CuHfNaSe3 (100) surface [Pnma] by r²SCAN+rVV10 -> semi-local DFT ionization potential (IP) 3.48 eV, χ (semilocal DFT) 2.93 eV
BPd18Te24 [Cm], no spin by DFT (r2SCAN) -> mass density 8.25 g cm⁻³, cohesive energy per atom 3.41 eV per atom, DOS at the Fermi level 0.475 per eV per atom